Compound & Space group & Case & Method & Remark & Result \\
\hline
trigonal Pd2 Pt1 Te6 & P-3m1, trigonal & - & r2SCAN+SOC & - & electronic density of states near the Fermi level (within about 0.4 eV) 0.447 states/eV per atom \\
trigonal Ag1 Ga4 Zn7 & P-3m1, trigonal & neutral antisite Ag on the Zn sublattice (Ag_Zn) (site 2 of 4), simulation box of 48 atoms & DFT (PBEsol) & - & electronic density of states near the Fermi level (within about 0.4 eV) 0.318 states/eV per atom \\
hexagonal Ba1 Cu2 Pt3 & P6/mmm, hexagonal & La-on-Ba substitution (La_Ba), 1/6 substitution & optPBE-vdW & - & electronic density of states near the Fermi level (within about 0.4 eV) 0.475 states/eV per atom \\
ZrHfTa3Co & I4/mmm & - & hybrid DFT (HSE06) & - & electronic density of states near the Fermi level (within about 0.4 eV) 0.891 states/eV per atom \\
Fe2SnBiO6 & R3 & - & hybrid DFT (HSE06) & not the ground state & electronic density of states near the Fermi level (within about 0.4 eV) 0.039 states/eV per atom; DOS spin polarization near EF -100 %; maximum local spin moment 4.122 μ_B \\
hexagonal Pt2 Si3 & P63/mmc, hexagonal & Rh-on-Si substitution (Rh_Si) (6-fold site), doped with 4.17% rhodium & hybrid DFT (HSE06) & - & electronic density of states near the Fermi level (within about 0.4 eV) 0.237 states/eV per atom \\
HfTi7Ta4Fe4 & C2/m & - & DFT (PBEsol) & doubtful: it relaxed to a cell whose proportions differ from the given one's by over 8% & electronic density of states near the Fermi level (within about 0.4 eV) 1.067 states/eV per atom; DOS spin polarization near EF 1.43 %; maximum local spin moment 0.251 μ_B; energy relative to the composition-weighted average of Ti2TaFe and Hf2TaFe in their I4/mmm forms 9.727 meV per atom \\
YIrSn & Pnma & Pt substituting for Ir, 1 in 8 & hybrid DFT (HSE06) & - & electronic density of states near the Fermi level (within about 0.4 eV) 0.429 states/eV per atom \\
MoN & P31c & - & DFT-LDA & - & electronic density of states near the Fermi level (within about 0.4 eV) 0.387 states/eV per atom \\
trigonal S2 Se2 V1 Zr1 & P-3m1, trigonal & - & r2SCAN+D3(BJ) & - & electronic density of states near the Fermi level (within about 0.4 eV) 0.349 states/eV per atom; DOS spin polarization near EF 76.72 %; maximum local spin moment 1.379 μ_B \\
tetragonal Se4 Ti5 & I4/m, tetragonal & Hf-on-Ti substitution (Hf_Ti) (7-fold site), 1/15 substitution & WC & - & electronic density of states near the Fermi level (within about 0.4 eV) 0.775 states/eV per atom \\
tetragonal Co2 Ru1 W1 & P4/mmm, tetragonal & neutral antisite W on the Ru sublattice (W_Ru), simulation box of 32 atoms & DFT (r2SCAN) & - & electronic density of states near the Fermi level (within about 0.4 eV) 0.752 states/eV per atom \\
orthorhombic Ca1 Ga1 Ir1 Sn1 & Cmc21, orthorhombic & - & hybrid DFT (HSE06) & - & electronic density of states near the Fermi level (within about 0.4 eV) 0.359 states/eV per atom \\
monoclinic Al4 Ir1 Ni2 Pt1 & Cm, monoclinic & Cu-on-Ni substitution (Cu_Ni) (next to 8 Al, 4 Ir, 1 Ni and 1 Pt), 1/8 substitution & vdW-DF-C09 & - & electronic density of states near the Fermi level (within about 0.4 eV) 0.414 states/eV per atom \\
SnGe4 & Cm & - & r2SCAN+D3(BJ) & - & electronic density of states near the Fermi level (within about 0.4 eV) 0.032 states/eV per atom \\
MgZn5Sc3As6 & R3 & - & DFT (PBEsol) & - & electronic density of states near the Fermi level (within about 0.4 eV) 0.434 states/eV per atom; energy relative to the composition-weighted average of Mg2ScAs2 and Zn2ScAs2 in their P-3m1 forms 1.462 meV per atom \\
monoclinic Al4 Cu1 Ni1 Ru2 & Cm, monoclinic & Fe-on-Ni substitution (Fe_Ni), 1/4 substitution & hybrid DFT (HSE06) & - & electronic density of states near the Fermi level (within about 0.4 eV) 0.275 states/eV per atom \\
monoclinic ordered MoSe1.5Te0.5 & Pm, monoclinic & neutral antisite Se on the Te sublattice (Se_Te), simulation box of 24 atoms & HSE06+D3(BJ) & doubtful: the average over energy may be far from the value at the Fermi level itself, and can even change the other way & electronic density of states near the Fermi level (within about 0.4 eV) 0.134 states/eV per atom \\
Nb13Au3 & Pmmm & neutral C interstitial, 32-atom cell & DFT (PBEsol) & - & electronic density of states near the Fermi level (within about 0.4 eV) 0.978 states/eV per atom \\
tetragonal Ca1 Ga6 Ni1 & P4/mmm, tetragonal & Al-on-Ga substitution (Al_Ga) (9-fold site), 1/24 substitution & DFT-LDA & - & electronic density of states near the Fermi level (within about 0.4 eV) 0.279 states/eV per atom \\
monoclinic As1 Ga4 N3 & Pm, monoclinic & neutral N vacancy defect (Vac_N) (site 4 of 6), simulation box of 32 atoms & r2SCAN+rVV10+SOC & - & electronic density of states near the Fermi level (within about 0.4 eV) 0.108 states/eV per atom \\
ZrFeH & Pmma & - & r2SCAN+rVV10 & doubtful: the cells may be in different spin or electronic states, so their differences needn't come from the stated change & electronic density of states near the Fermi level (within about 0.4 eV) 0.442 states/eV per atom \\
monoclinic Au1 Cu6 Sn5 & Pm, monoclinic & neutral antisite Sn on the Cu sublattice (Sn_Cu) (next to 1 Au, 2 Cu and 5 Sn), simulation box of 24 atoms & optB88-vdW & - & electronic density of states near the Fermi level (within about 0.4 eV) 0.343 states/eV per atom \\
tetragonal Au1 Ga4 Ge3 Sr2 & P-4m2, tetragonal & - & vdW-DF2 & - & electronic density of states near the Fermi level (within about 0.4 eV) 0.315 states/eV per atom \\